Computed values

* P solute at the Σ7(321)[-111] STGB of fcc Rh, solute concentration at the boundary of 1 atom/0.81 nm²: r2SCAN (remark: not checked against measurements; the host has moments that may be an artifact) surface segregation energy from a substitutional site in bulk Rh, solute at its most stable site on either fracture surface (negative if bound) -2.56 eV
* Co at the Rh/TiN coincidence phase boundary with (111) planes facing each other and Ti-terminated TiN, one impurity atom per 1.00 nm², near-coincidence match of 16:13 surface cells, in-plane rotation 13.9°, misfit accommodated by straining TiN -0.4% and -0.4%: r2SCAN (remark: not checked against measurements; an idealized interface, with no sites tried inside the TiN; the conductor would break within itself first) solute segregation energy to the free TiN fracture surface relative to a substitutional site in bulk Rh (negative if bound) 0.53 eV